Computed values

r2SCAN+rVV10 gives PtTe$_2$ monolayer supported on Pt(100) (remark: the sheet didn't stay whole) a unrelaxed work of separation of 2.16 J/m², a spacing of 2.23 Å, a work function of the contact of 5.80 eV and a change of vacuum level on adding the sheet of -1.06 eV.
r2SCAN+rVV10 predicts that PtTe$_2$ monolayer supported on Ru(10$\bar{1}$0) (remark: the sheet didn't stay whole) has a unrelaxed work of separation of 2.64 J/m², a spacing of 1.94 Å, a work function of the contact of 4.83 eV and a change of vacuum level on adding the sheet of -0.117 eV.
r2SCAN+rVV10 gives monolayer SnS on Ni(110) (remark: the sheet didn't stay whole) a unrelaxed work of separation of 3.00 J/m², a spacing of 1.40 Å, a work function of the contact of 4.39 eV and a change of vacuum level on adding the sheet of -0.528 eV.
r2SCAN+rVV10 gives GeSe monolayer supported on Mo(110) (remark: the sheet didn't stay whole) a unrelaxed work of separation of 4.32 J/m², a spacing of 2.17 Å, a work function of the contact of 4.67 eV and a change of vacuum level on adding the sheet of 0.318 eV.